amorphous In-Ga mixed oxide with a molar In-to-Ga ratio of 1:2, O atom (bonded to 1 In and 2 Ga; 2.79 Å from the defect) at interstitial H (charge -1; as a hydroxyl; nearest metals Ga at 2.3 Å, Ga at 2.4 Å, Ga at 2.6 Å, Ga at 3.0 Å and In at 3.3 Å)
functional: HSE06 on r2SCAN geometries
remark: such values missed their lab check; a learned potential made the glass; metals trap two of the electrons, and in HSE06 such forms are almost never as stable as charge +1
C_Q(¹⁷O): 4.70 MHz

bare In0.5Ga0.5As(110), N atom (bonded to 2 H and N) of intact adsorbed N2H4, coverage 0.69 per nm²
functional: PBEsol ΔSCF on r2SCAN+rVV10 geometries
remark: its lab check passed, but had no case like this; the alloy is an ordered stand-in
BE(N 1s) relative to E_vac of the surface prior to adsorption (single-line experimental calibration): 404.62 eV

a-InGaZnO (In:Ga:Zn = 2:1:2), O atom (neighbours Zn at 1.86 Å (which has 4 O), Zn at 1.95 Å (4 O), In at 2.02 Å (5 O); 2.81 Å from the defect) at an O vacancy holding one H (charge -1; as H on metal; the missing O was bonded to 1 Ga and 3 Zn; nearest metals Zn at 1.7 Å, Ga at 2.1 Å, Zn at 2.5 Å, Zn at 2.8 Å and In at 2.8 Å)
functional: HSE06 ΔSCF on r2SCAN geometries
remark: not checked against measurements; a learned potential made the glass; it may ionize in a larger cell; metals trap two of the electrons, and in HSE06 such forms are almost never as stable as charge +1; without the cell's charged background, about 0.2 eV higher per unit of positive charge
ΔBE(O 1s) relative to the O mean in the defect-free film: -0.24 eV

NH2- and H-passivated Si(100)-2×1 (one of each per dimer, NH2 lining one side of the row and H the other), Cl atom (bonded to Ta; one of 5 alike) of intact adsorbed TaCl5, at a coverage of 0.85/nm²
functional: HSE06 ΔSCF on r2SCAN+rVV10 geometries
remark: not checked against measurements; less sure, as electrons probably drifted into a level that the hole pulls down
Cl 2p3/2 CLS relative to gas-phase TaCl5 (Cl bonded to Ta, averaged over 5 atoms): -2.55 eV

amorphous InGaZnO4 with 6.9 OH per nm², gain peak (mostly the O-H stretch of hydrogen-bonded OH bonded to Ga and In) in the infrared difference spectrum (after less before, reacting groups only, field normal to the surface, 20 cm-1 line width) of the step O-H* + TiCl4 → O-TiCl3* + HCl, 1.2 nm² cell
functional: r2SCAN+rVV10
remark: not checked against measurements; one small patch, and a learned potential made the glass; the product may have lower forms
IR intensity increase ΔI per cell, as one line of the same peak height: 38 km/mol

amorphous Ga-Zn mixed oxide with a molar Ga-to-Zn ratio of 2:1, O atom (bonded to 2 Ga and 1 Zn at 1.83 to 1.94 Å) (the higher in coupling of 2 such), pristine, quenched model 4
functional: r2SCAN with semicore states
remark: such values missed their lab check; a learned potential made the glass
C_Q(¹⁷O): 5.79 MHz

pristine ruthenium (0001) substrate, N atom (bonded to 2 C and Zr, and to Ru of the surface; one of 3 alike) of intact adsorbed Zr(NEtMe)4, at a coverage of 0.63/nm²
functional: PBEsol ΔSCF on r2SCAN+rVV10 geometries
remark: its lab check passed, but had no case like this
N 1s BE (vs. E_F, one-point calibration to experiment): 398.68 eV

bare (100) face of TiN, C atom (in C3H9Si; bonded to 3 H and Si; one of 3 alike) of the adsorbed product of the step SiMe3(NHSiMe3) → SiMe3* + NHSiMe3*, at a coverage of 0.86/nm²
functional: PBEsol ΔSCF on r2SCAN+rVV10 geometries
remark: its lab check passed, but had no case like this; the program warned about the relaxation's electronic state; the product may have lower forms; the hole is probably overscreened in this small cell
C 1s BE (vs. E_F, one-point calibration to experiment): 285.23 eV

amorphous In-Zn mixed oxide with a molar In-to-Zn ratio of 1:2, O atom (bonded to 1 In and 3 Zn; 3.64 Å from the defect) at interstitial H (charge -1; as H on metal; nearest metals Zn at 1.8 Å, In at 2.0 Å, In at 2.1 Å, Zn at 2.9 Å and Zn at 2.9 Å)
functional: r2SCAN meta-GGA
remark: such values missed their lab check; a learned potential made the glass; usually not the lowest form at this charge; includes a lasting rearrangement of the glass; the sign means little, as η is near 1
C_Q(¹⁷O): -2.19 MHz
asymmetry parameter η of the electric field gradient tensor: 0.94

reaction SiH3CH3* → CH3* + SiH3* on Ni-terminated δ-Ni2Si(100) (axes b < a < c) precovered with 7.6 CH3 per nm², 1.05 nm² surface supercell
functional: optB88-vdW//rev-vdW-DF2
remark: the same calculation in rev-vdW-DF2 missed its lab check on clean surfaces' barriers; the layer rearranges into a higher form than its reference, and a lower one may exist; the search may have missed a lower arrangement of the layer; only an estimate, as no saddle converged
activation barrier relative to the adsorbed reactant: 2.50 eV
reverse reaction barrier with respect to separately adsorbed products: 1.02 eV
E_a,app (from the gas-phase reactant): 2.17 eV

AlN(0001) with a 3:4 ratio of adsorbed F to top-layer Al, C atom (in C2H5; bonded to 3 H and C, and to Al of the surface) of reacted ZnEt2 (split into C2H5Zn (on F) and C2H5 (on Al)), at a coverage of 1.00/nm²
functional: r2SCAN+rVV10
remark: the slab has an unscreened polarization field; other products may be lower
minimum bond distance r_min(C–H): 1.09 angstrom
d_max(C–H): 1.11 angstrom
d(C–C): 1.54 angstrom
bond length between adsorbate C and surface Al: 2.36 angstrom
vertical offset Δz from the highest non-H atom of the pre-adsorption surface: 0.4 angstrom

monoclinic HfO2 [P21/c], C on O's site next to Nb on Hf's site, charge -2, spin 1/2, on the O site with 4 Hf at a mean 2.20 Å, about C1 symmetry, nucleus: O with 2 Hf at 2.03 to 2.09 Å and 1 Nb at 2.10 Å, 2.1 Å from the atom with the most spin
functional: DD-PBE0 on HSE06 geometries
¹⁷O hyperfine coupling (A_xx + A_yy + A_zz)/3: 3.55 MHz
anisotropic part b of the ¹⁷O hyperfine interaction (A∥ = a_iso + 2b): -3.06 MHz
spin density integrated over the atom's Voronoi cell: 0.039 electrons

bare Ir(111), O atom (in C5H7O2; bonded to C, and to Ir of the surface; O-C 1.25 Å, O-surface Ir 2.14 Å) of the adsorbed product of the step Cu(acac)2 → Cu(acac)* + acac*, coverage 0.98 per nm²
functional: r2SCAN+rVV10
remark: the product may have lower forms
vertical offset Δz from the highest non-H atom of the pre-adsorption surface: 2.2 angstrom

first intermediate (IM1) of the aqueous WO2(OH)-OWO2OH + HF reaction (W–O cleavage, WO3 cluster model), 6 further explicit waters, etchant at 1 mol/L, a path on which the metal first binds the new group; at this point: with the bond whole and a new group other than water on the metal
functional: ωB97M-V/SMD//B3LYP-D4
Wiberg bond order between the central W and the leaving O: 0.83
intrinsic atomic orbital (IAO) charge on the W center: 2.10 e
IAO charge on the leaving O: -0.82 e
WBI(W–F, new bond): 0.57

SiF2 adsorbed on Si-terminated HfSi(210) (axes b < c < a)
functional: rev-vdW-DF2
shortest bond from adsorbate Si to surface Si: 2.54 angstrom
minimum bond length from adsorbed-species silicon to surface hafnium: 2.60 angstrom
minimum bond length from adsorbed-species fluorine to surface hafnium: 2.26 angstrom
maximum F-Si bond length within the adsorbate: 1.76 angstrom

amorphous In-Zn mixed oxide with a molar In-to-Zn ratio of 1:1, O atom (bonded to 2 In and 2 Zn; 2.77 Å from the defect) at an O vacancy with one H 2.2 Å away (charge -1; as H on metal; the missing O was bonded to 2 In and 1 Zn; the metals nearest to the vacant site are In at 1.6 Å, In at 1.8 Å, Zn at 2.3 Å, In at 3.2 Å and In at 3.3 Å)
functional: r2SCAN meta-GGA
remark: such values missed their lab check; a learned potential made the glass; the structure isn't a minimum in HSE06; it may ionize in a larger cell; metals trap two of the electrons, and in HSE06 such forms are almost never as stable as charge +1
C_Q(¹⁷O): 2.76 MHz
asymmetry parameter η of the electric field gradient tensor: 0.53

monoclinic ZrO2, substitutional Tc on the Zr site (Tc_Zr), spin magnetic moments of 2 and 1 μB in charge states -3 and -4, respectively, metastable in charge state -3
functional: HISS
remark: one charge is never the lowest (negative U); this method missed its lab check
ε(3-/4-) − E_v: 5.69 eV
E_c − ε(3-/4-): 0.45 eV

amorphous Ga-Zn mixed oxide with a molar Ga-to-Zn ratio of 1:5, Zn atom (bonded to 4 O; 3.04 Å from the defect) at interstitial H (charge -1; as H on metal; nearest metals Zn at 1.6 Å, Zn at 1.8 Å, Zn at 3.0 Å, Zn at 3.0 Å and Zn at 3.2 Å)
functional: HSE06 on r2SCAN geometries
remark: such values missed their lab check; a learned potential made the glass; usually not the lowest form at this charge
⁶⁷Zn C_Q: 33.3 MHz

Cl_O in amorphous In-Ga-Zn-O (In:Ga:Zn = 5:1:6), per-site values, averaged
functional: HSE06 (relaxed in HSE06) + transition-state theory with r2SCAN prefactors
remark: a learned potential made the glass; not checked against measurements; a lower hop is often missed; one hop doesn't show how mobile it is
log10 of the Cl jump frequency per second via the lowest-barrier path, q = +1, at 100 °C: -6.9
log10 of the Cl jump frequency per second via the lowest-barrier path, q = +1, at 250 °C: -1.2
log10 of the Cl jump frequency per second via the lowest-barrier path, q = +1, at 400 °C: 2.0

the gas-phase protolysis Hf(CH3O)3F + CH3OH → Hf(CH3O)4 + HF
functional: ωB97X-D3(BJ)
molar reaction entropy Δ_rS at T = 298 K and p = 1 bar: -22.9 J/(mol K)
ΔZPE_rxn: -8.1 kJ/mol

corundum-type Ga2O3, substitutional S on the O site (S_O)
functional: r2SCAN meta-GGA
d_min(S–O), q = +4: 1.60 angstrom
S off-site displacement, q = +4: 1.41 angstrom

wurtzite GaN [P63mc], Sc on Ga's site next to Zn on Ga's site, charge 0, spin 1/2, about Cs symmetry, nucleus: Sc with 4 N at 2.06 Å, part of the defect, 5.05 Å from the atom with the most spin
functional: HSE06 hybrid DFT
remark: not checked against measurements
nuclear quadrupole coupling constant of ⁴⁵Sc: -4.95 MHz
η_Q: 0.52

product complex of the gas-phase abstraction Ru(C2H5)Cp(CO)2 + O → Ru(CH3CH)Cp(CO)2 + OH, 2S+1 = 3
functional: ωB97X-D3(BJ)
ΔS with respect to the free reactants at 298 K and 1 bar: -101.7 J/(mol K)
net charge of the first reactant fragment from Hirshfeld population analysis: 0.21 e
net spin population on the first reactant fragment: 1.01

TiAl3 [I4/mmm], Nb on Ti's site
functional: r2SCAN meta-GGA
remark: not checked against measurements
defect formation energy of dissolved Nb, chemical potentials fixed by bulk Nb and bulk Ti: -0.18 eV

transition state for gas-phase ligand exchange between TaH3F2 and SiH4 to give TaH4F and SiH3F, on the S = 0 spin surface
functional: ωB97X-D3(BJ)
Ta-F distance (breaking bond): 2.15 angstrom
breaking-bond Ta-F MBO: 0.39
Si-H distance (breaking bond): 1.63 angstrom
breaking-bond Si-H MBO: 0.56
forming Ta–H bond length: 1.93 angstrom
Mayer bond order between the bond-forming Ta and H atoms: 0.38

substitutional C on an O site with added F near the amorphous Al2O3/amorphous InGaZnO4 interface, 2.8 angstroms inside the InGaZnO4 (amorphous) from interface 1
functional: r2SCAN meta-GGA
remark: one site in one model; includes a wider rearrangement of the stack; an unsure charge correction; not checked against measurements
energy required to remove the F atom to a free atom, with the Fermi level at the VBM of amorphous InGaZnO4: 3.02 eV
binding energy of F relative to a free F atom (positive if bound), Fermi level at midgap of amorphous InGaZnO4: 3.77 eV
energy released on binding a free F atom, with the Fermi level at the conduction-band minimum of amorphous InGaZnO4: 4.53 eV

clean (100) surface of Si0.5Ge0.5 with a p(2×2) arrangement of buckled dimers, one impact of a neutral 25 eV Ar atom, normal incidence, aimed 0.1 Å from the middle of the widest gap between the top atoms, path passing 0.51 Å from Ge 2.9 Å below the top and 1.52 Å from Ge 4.3 Å below the top, slab at 0 K
functional: RPBE on r2SCAN geometries
remark: not checked against measurements; one trajectory, not a mean; too near zero to tell its sign
post-impact energy of the relaxed slab and all species leaving it, kinetic energy excluded, with respect to the original slab and the isolated projectile: 0.10 eV

hydroxylated (101) face of α-cristobalite SiO2 with 4.9 OH nm⁻² present as single silanols, band of the rock of CH3 bonded to Hf (the higher in wavenumber of 2 such; one mode per cell) at the reacting site after the step O-H* + HfCp2Me2 → O-Hf(C5H5)2Me* + CH4, 1.6 nm² supercell
functional: DFT (PBEsol)
remark: not checked against measurements; the product may have lower forms
IR intensity per cell with the field normal to the surface: 0.0 km/mol

isolated Ir adatom on Pt(111) under 1.5% biaxial compressive strain
functional: transition-state theory on r2SCAN+rVV10
remark: not checked against measurements
hopping rate per path in the easiest direction at 25 °C: 1.3e+08 s⁻¹
hopping rate per path in the easiest direction at 100 °C: 9.3e+08 s⁻¹
hopping rate per path in the easiest direction at 250 °C: 8.5e+09 s⁻¹
hopping rate per path in the easiest direction at 400 °C: 2.9e+10 s⁻¹

pristine Mo(110) slab, band of the antisymmetric deformation of CH3 bonded to Mo and Si (mixed with the umbrella of CH3 bonded to Mo and Si; the lower in wavenumber of 2 such; one mode per cell) at the reacting site after the step SiHMe3 → SiMe3* + H*, 1.1 nm² supercell
functional: rev-vdW-DF2
remark: such values missed their lab check in r2SCAN+rVV10; the product may have lower forms
harmonic vibrational wavenumber ν̃: 1265 cm-1

HfZrO4 [Cmmm], substitutional Gd on the Hf site (Gd_Hf), at the chemical-potential limit giving the lowest formation energy, Δμ(Gd) = -7.92 eV, Δμ(Hf) = -9.21 eV (elemental references)
functional: r2SCAN with HSE06 band edges
remark: the host itself is unstable; the chemical potentials are unsure; the guest's 4f shell is frozen; not checked against measurements
E_form at the VBM (q = +1): 2.14 eV

β-Si3N4, substitutional Re on the Si site (Re_Si), charge 0, spin 1/2, about Cs symmetry, nucleus: Si with 4 N at 1.69 to 1.74 Å, 3.03 Å from the atom with the most spin, mean of 2 alike
functional: r2SCAN on HSE06 geometries
remark: the isotropic part lacks core polarization
Si-29 contact hyperfine constant: 4.93 MHz
²⁹Si dipolar hyperfine coupling T (A∥ = a_iso + 2T): -0.70 MHz